DFT results

Ru(0001)/w-AlN(0001)/Ru(0001) junction in short circuit, 8 cation planes thick, hcp Ru strained to fit the film, abrupt single-domain model, with 1/3 H added for each outermost cation at its top interface, polarized away from the top interface, at the interface that the polarization points away from / r2SCAN+rVV10 (remark: not checked against measurements) / vertical distance between the outermost film cations and the electrode's surface plane: 2.67 angstrom / out-of-plane buckling of the electrode's atomic layer adjacent to the film: 0.06 angstrom / QTAIM charge per unit area on the closer half of the electrode: 3.52 e/nm² / average Bader charge of the film's outermost H atoms: -0.18 e / average Bader charge of the film's outermost N atoms: -2.07 e / z(outermost H) − z(outermost cations) in the film (z pointing outward): 2.02 angstrom
ferroelectric Pca2_1 Hf$_{0.5}$Zr$_{0.5}$O$_{2}$(001) film sandwiched between Ti-terminated TiN(111) electrodes under short-circuit conditions, 8 cation planes thick, ordered alloy, rock-salt TiN strained to fit the film, abrupt single-domain model, polarization counted from cubic fluorite, with 1/2 O removed and 1/2 N added for each outermost cation at its top interface, polarized away from the top interface, at the interface that the polarization points toward / r2SCAN+rVV10 (remark: not checked against measurements; the film became distorted at an interface; the film reconstructed here) / vertical distance between the outermost film cations and the electrode's surface plane: 2.63 angstrom / out-of-plane buckling of the electrode's atomic layer adjacent to the film: 0.19 angstrom / QTAIM charge per unit area on the closer half of the electrode: 5.86 e/nm² / average Bader charge of the film's outermost O atoms: -1.41 e / z(outermost O) − z(outermost cations) in the film (z pointing outward): 1.54 angstrom
(001)-oriented polar orthorhombic Hf$_{0.5}$Zr$_{0.5}$O$_{2}$ (space group Pca2_1) between short-circuited (110)-oriented molybdenum electrodes, 8 cation planes thick, ordered alloy, bcc Mo strained to fit the film, abrupt single-domain model, polarization counted from cubic fluorite, with Al in place of the metal of the electrode's first plane at its top interface, polarized away from the top interface, at the interface that the polarization points away from / r2SCAN+rVV10 (remark: not checked against measurements; an electrode reconstructed) / vertical distance between the outermost film cations and the electrode's surface plane: 2.76 angstrom / out-of-plane buckling of the electrode's atomic layer adjacent to the film: 0.37 angstrom / QTAIM charge per unit area on the closer half of the electrode: 5.81 e/nm² / average Bader charge of the film's outermost O atoms: -1.56 e / z(outermost O) − z(outermost cations) in the film (z pointing outward): 2.03 angstrom
Ru(0001)/w-Al$_{0.67}$Sc$_{0.33}$N(0001)/Ru(0001) junction in short circuit, 8 cation planes thick, ordered alloy with zigzag chains of the rarer cation, hcp Ru strained to fit the film, abrupt single-domain model, with 1/3 N removed for each outermost cation at its top interface, polarized toward the top interface, at the interface that the polarization points away from / r2SCAN+rVV10 (remark: not checked against measurements) / vertical distance between the outermost film cations and the electrode's surface plane: 2.56 angstrom / out-of-plane buckling of the electrode's atomic layer adjacent to the film: 0.22 angstrom / QTAIM charge per unit area on the closer half of the electrode: 1.88 e/nm² / average Bader charge of the film's outermost N atoms: -1.93 e / z(outermost N) − z(outermost cations) in the film (z pointing outward): 0.81 angstrom
tetragonal-phase (P4mm) PbTiO$_{3}$ (001) capacitor with a SrO-ended SrRuO$_{3}$(001) lower electrode and an Ir(001) upper electrode, shorted, 17 cation planes thick, ending in TiO2, cubic perovskite SrRuO3 and fcc Ir strained to fit the film, abrupt single-domain model, polarized away from the top interface, reached by spontaneous reversal from the opposite polarity, at the interface that the polarization points away from / r2SCAN+rVV10 (remark: not checked against measurements; the film reconstructed here) / vertical distance between the outermost film cations and the electrode's surface plane: 2.27 angstrom / out-of-plane buckling of the electrode's atomic layer adjacent to the film: 0.00 angstrom / QTAIM charge per unit area on the closer half of the electrode: 1.75 e/nm² / average Bader charge of the film's outermost O atoms: -1.11 e / z(outermost O) − z(outermost cations) in the film (z pointing outward): 0.23 angstrom
shorted capacitor of wurtzite Al$_{0.67}$Sc$_{0.33}$N (0001) on Pt(111) and under Pd(111), 8 cation planes thick, ordered alloy with zigzag chains of the rarer cation, fcc Pt and fcc Pd strained to fit the film, abrupt single-domain model, polarized away from the top interface, at the interface that the polarization points toward / r2SCAN+rVV10 (remark: not checked against measurements) / vertical distance between the outermost film cations and the electrode's surface plane: 2.41 angstrom / out-of-plane buckling of the electrode's atomic layer adjacent to the film: 0.10 angstrom / QTAIM charge per unit area on the closer half of the electrode: -5.28 e/nm² / average Bader charge of the film's outermost N atoms: -2.18 e / z(outermost N) − z(outermost cations) in the film (z pointing outward): -0.45 angstrom
short-circuited MIM structure (insulator: wurtzite ZnO(0001), electrodes: RhAl(110)), 8 cation planes thick, CsCl-type RhAl strained to fit the film, abrupt single-domain model, at the interface that the polarization points away from / r2SCAN+rVV10 (remark: not checked against measurements; the electrode is strained by up to 6.0%) / vertical distance between the outermost film cations and the electrode's surface plane: 2.72 angstrom / out-of-plane buckling of the electrode's atomic layer adjacent to the film: 1.00 angstrom / QTAIM charge per unit area on the closer half of the electrode: 5.31 e/nm² / average Bader charge of the film's outermost O atoms: -1.38 e / z(outermost O) − z(outermost cations) in the film (z pointing outward): 0.72 angstrom
shorted MIM capacitor with a monoclinic (P21/c) ZrO$_{2}$(001) dielectric and Pt(110) electrodes, 8 cation planes thick, clamped to the polar phase's lattice, twofold axis a along the polar phase's long axis, fcc Pt strained to fit the film, abrupt single-domain model, at the narrower of its two interfaces / r2SCAN+rVV10 (remark: not checked against measurements; the electrode is strained by up to 5.3%; an electrode reconstructed) / vertical distance between the outermost film cations and the electrode's surface plane: 2.57 angstrom / out-of-plane buckling of the electrode's atomic layer adjacent to the film: 0.59 angstrom / QTAIM charge per unit area on the closer half of the electrode: -0.47 e/nm² / average Bader charge of the film's outermost O atoms: -1.17 e / z(outermost O) − z(outermost cations) in the film (z pointing outward): 1.13 angstrom
short-circuited CoSi$_{2}$/o-Hf$_{0.5}$Zr$_{0.5}$O$_{2}$/CoSi$_{2}$ heterostructure (polar Pca2_1 phase, Si-terminated electrodes, all layers (001)-oriented), 8 cation planes thick, ordered alloy, fluorite-type CoSi2 strained to fit the film, abrupt single-domain model, polarization counted from cubic fluorite, with 1/2 F added for each outermost cation at its top interface, polarized away from the top interface, at the interface that the polarization points away from / r2SCAN+rVV10 (remark: not checked against measurements; the electrode is strained by up to 5.1%; an electrode reconstructed) / vertical distance between the outermost film cations and the electrode's surface plane: 3.01 angstrom / out-of-plane buckling of the electrode's atomic layer adjacent to the film: 0.21 angstrom / QTAIM charge per unit area on the closer half of the electrode: 6.94 e/nm² / average Bader charge of the film's outermost F atoms: -0.89 e / average Bader charge of the film's outermost O atoms: -1.48 e / z(outermost F) − z(outermost cations) in the film (z pointing outward): 1.42 angstrom
shorted MIM capacitor with a wurtzite Al$_{0.67}$Sc$_{0.33}$N(0001) dielectric and W(110) electrodes, 8 cation planes thick, ordered alloy with zigzag chains of the rarer cation, bcc W strained to fit the film, abrupt single-domain model, with 1 N added for each outermost cation at its top interface, polarized toward the top interface, at the interface that the polarization points away from / r2SCAN+rVV10 (remark: not checked against measurements) / vertical distance between the outermost film cations and the electrode's surface plane: 2.58 angstrom / out-of-plane buckling of the electrode's atomic layer adjacent to the film: 0.25 angstrom / QTAIM charge per unit area on the closer half of the electrode: 3.40 e/nm² / average Bader charge of the film's outermost N atoms: -2.00 e / z(outermost N) − z(outermost cations) in the film (z pointing outward): 0.91 angstrom
a shorted capacitor of monoclinic (P21/c) HfO2 (001) between Pt(110) electrodes, 8 cation planes thick, clamped to the polar phase's lattice, twofold axis a along the polar phase's long axis, fcc Pt strained to fit the film, abrupt single-domain model, at the wider of its two interfaces / r2SCAN+rVV10 (remark: not checked against measurements; the electrode is strained by up to 6.2%; an electrode reconstructed) / vertical distance between the outermost film cations and the electrode's surface plane: 2.65 angstrom / out-of-plane buckling of the electrode's atomic layer adjacent to the film: 1.39 angstrom / QTAIM charge per unit area on the closer half of the electrode: -0.50 e/nm² / average Bader charge of the film's outermost O atoms: -1.16 e / z(outermost O) − z(outermost cations) in the film (z pointing outward): 1.30 angstrom
shorted capacitor of wurtzite Al0.67Sc0.33N (0001) on Ti-ended TiN(111) and under W(110), 8 cation planes thick, ordered alloy with zigzag chains of the rarer cation, rock-salt TiN and bcc W strained to fit the film, abrupt single-domain model, polarized away from the top interface, at the interface that the polarization points toward / r2SCAN+rVV10 (remark: not checked against measurements; the bottom electrode is strained by up to 5.6%) / vertical distance between the outermost film cations and the electrode's surface plane: 2.61 angstrom / out-of-plane buckling of the electrode's atomic layer adjacent to the film: 0.23 angstrom / QTAIM charge per unit area on the closer half of the electrode: 0.01 e/nm² / average Bader charge of the film's outermost N atoms: -2.23 e / z(outermost N) − z(outermost cations) in the film (z pointing outward): -0.51 angstrom
a shorted capacitor of wurtzite AlN (0001) between Ti-ended TiN(111) electrodes, 8 cation planes thick, rock-salt TiN strained to fit the film, abrupt single-domain model, with 1 N added for each outermost cation at its top interface, polarized away from the top interface, at the interface that the polarization points away from / r2SCAN+rVV10 (remark: not checked against measurements; an electrode reconstructed) / vertical distance between the outermost film cations and the electrode's surface plane: 2.92 angstrom / out-of-plane buckling of the electrode's atomic layer adjacent to the film: 1.12 angstrom / QTAIM charge per unit area on the closer half of the electrode: 20.89 e/nm² / average Bader charge of the film's outermost N atoms: -1.84 e / z(outermost N) − z(outermost cations) in the film (z pointing outward): 3.11 angstrom
MFM capacitor of P4mm-phase PbTiO$_{3}$ (001) with its O-terminated IrO$_{2}$(110) top and bottom electrodes shorted, 11 cation planes thick, ending in TiO2, rutile IrO2 strained to fit the film, abrupt single-domain model, at the interface that the polarization points away from / r2SCAN+rVV10 (remark: not checked against measurements; an electrode reconstructed; the film reconstructed here) / vertical distance between the outermost film cations and the electrode's surface plane: 1.89 angstrom / out-of-plane buckling of the electrode's atomic layer adjacent to the film: 0.10 angstrom / QTAIM charge per unit area on the closer half of the electrode: 0.34 e/nm² / average Bader charge of the film's outermost O atoms: -1.01 e / z(outermost O) − z(outermost cations) in the film (z pointing outward): 1.05 angstrom
a shorted capacitor of wurtzite Al0.67Sc0.33N (0001) between Pd(110) electrodes, 8 cation planes thick, ordered alloy with zigzag chains of the rarer cation, fcc Pd strained to fit the film, abrupt single-domain model, at the interface that the polarization points toward / r2SCAN+rVV10 (remark: not checked against measurements; the electrode is strained by up to 5.6%; an electrode reconstructed) / vertical distance between the outermost film cations and the electrode's surface plane: 1.99 angstrom / out-of-plane buckling of the electrode's atomic layer adjacent to the film: 0.60 angstrom / QTAIM charge per unit area on the closer half of the electrode: -4.81 e/nm² / average Bader charge of the film's outermost N atoms: -2.15 e / z(outermost N) − z(outermost cations) in the film (z pointing outward): -0.41 angstrom
ferroelectric Pca2_1 Hf$_{0.5}$Zr$_{0.5}$O$_{2}$(001) film sandwiched between O-terminated IrO$_{2}$(100) electrodes under short-circuit conditions, 8 cation planes thick, ordered alloy, rutile IrO2 strained to fit the film, abrupt single-domain model, polarization counted from cubic fluorite, with 1/2 O added for each outermost cation at its top interface, polarized toward the top interface, at the interface that the polarization points away from / r2SCAN+rVV10 (remark: not checked against measurements; an electrode reconstructed) / vertical distance between the outermost film cations and the electrode's surface plane: 1.81 angstrom / out-of-plane buckling of the electrode's atomic layer adjacent to the film: 0.33 angstrom / QTAIM charge per unit area on the closer half of the electrode: -0.04 e/nm² / average Bader charge of the film's outermost O atoms: -1.03 e / z(outermost O) − z(outermost cations) in the film (z pointing outward): 1.65 angstrom